HSE06 on r2SCAN geometries gives a Zn atom (neighbours O at 1.88, 1.94 and 2.21 Å; nearest metal Zn at 2.80 Å; 1.83 Å from the defect) at an O vacancy (charge +1; the missing O was bonded to 1 Ga and 2 Zn; nearest metals Ga at 1.8 Å, Zn at 1.8 Å, Zn at 1.8 Å, Zn at 3.1 Å and Zn at 3.4 Å) in amorphous Ga-Zn oxide (Ga:Zn = 1:5) (remark: a learned potential made the glass; this form is never the stable one in HSE06) a net s spin on the atom (in its PAW sphere) of 0.023 electrons, a net p spin on the atom (in its PAW sphere) of 0.029 electrons and a net d spin on the atom (in its PAW sphere) of 0.016 electrons.